Compound  Space group  Case  lab value  Functional  Remark  E_form [eV per atom]
AlZnAuCuSc₄  R3̄m, rhombohedral  (2,2) superlattice  -  MACE-MPA-0 (machine-learned potential)  -  -0.46
Ga₂Ti₄GeC  P3̄m1, trigonal  (1,1) superlattice  -  r2SCAN  -  -0.59
Ir2Ni3  I4/mmm  -  -  PET-OMat-S (machine-learned potential)  -  0.05
IrIn2Sn2  P4/nbm  2 + 2 superlattice  -  LDA  doubtful: it includes the strain energy of another functional's geometry  -0.16
PbPt₄Y₂Ge  P6̄m2, hexagonal  (2,2) superlattice  -  SCAN+rVV10  doubtful: it includes the strain energy of another functional's geometry  -1.00
Ga₂ZnSe₄  P4̄2m, tetragonal  -  -  r2SCAN  -  -0.76
Au2Al  Pnma  -  Au2Al (γ): formation enthalpy = -104.7 kJ/mol, or -0.3617 eV/atom  PBEsol  -  -0.37
Y2CSe  R3m  -  -  HSE06  -  -1.32
MoP  Pnma  -  -  PBEsol  -  -0.68
LiNaB₂C₂  P6̄m2, hexagonal  (4,4) superlattice  -  r2SCAN  -  -0.33
RhIrW₂  Pmma, orthorhombic  (1,1) superlattice  -  PET-OMat-S (machine-learned potential)  -  -0.25
Al₆NbTa  P4/nmm, tetragonal  (2,2) superlattice  -  r2SCAN  -  -0.43
Ge₂BiAsSe₂  Cm, monoclinic  (1,1) superlattice  -  TM  doubtful: it includes the strain energy of another functional's geometry  -0.10
MoCa₂SeO₈  P2/c, monoclinic  (2,2) superlattice  -  PBEsol  -  -2.19
CuLiGeSe₃  P1, triclinic  (1,1) superlattice  -  LDA  doubtful: it includes the strain energy of another functional's geometry  -0.43
SnAgCuMgTe₄  P222, orthorhombic  (1,1) superlattice  -  LDA  doubtful: it includes the strain energy of another functional's geometry  -0.16
Au₂SrBaSi₂  P6̄m2, hexagonal  (4,4) superlattice  -  MS-PBEl  doubtful: it includes the strain energy of another functional's geometry  -0.61
BaIrS2  Cmcm  -  -  r2SCAN+rVV10  -  -1.34
Mo₂C  P3̄m1, trigonal  -  Mo2C (phase not stated): formation enthalpy = -10.9 kcal/mol, or -0.158 eV/atom (298 K)  RPA@r2SCAN  -  -0.08
Ga₂AuRe  Pmma, orthorhombic  -  -  PET-OMat-S (machine-learned potential)  -  0.09
Co₂Cr₂SiGe  P3̄m1, trigonal  (2,2) superlattice  -  LAK  doubtful: it includes the strain energy of another functional's geometry  0.08
HfY₃O  Pm3̄m, cubic  -  -  MACE-MPA-0 (machine-learned potential)  -  -1.11
Hf2InN  R-3m  -  -  MACE-MPA-0 (machine-learned potential)  -  -1.03
Ta₂MoHfO₈  P2/m, monoclinic  (1,1) superlattice  -  HSE06+D3(BJ)  doubtful: it includes the strain energy of another functional's geometry  -2.53
GaAlTe₃  Imm2, orthorhombic  (1,1) superlattice  -  PET-OMat-S (machine-learned potential)  -  -0.38
Ni₃Cu₃C₂  R32, rhombohedral  (1,1) superlattice  -  PET-OMat-S (machine-learned potential)  -  0.28
Sn₂Ir₂SeS  P1̄, triclinic  (4,4) superlattice  -  HSE06  -  -0.54
Ga₂Ni₄FeMn  P4/mmm, tetragonal  -  -  MACE-MPA-0 (machine-learned potential)  -  -0.27
CoFe₃  Pmmn, orthorhombic  -  -  PET-OMat-S (machine-learned potential)  -  0.06
Sn₂Pb₃Sr₃O₂  R3̄m, rhombohedral  (2,2) superlattice  -  r2SCAN  -  -1.03
zircon-type LuVO4  I41/amd  -  -  PBEsol  -  -3.07
Ag₂Mg₂AsP  P4/nmm, tetragonal  (2,2) superlattice  -  HSE06  -  -0.35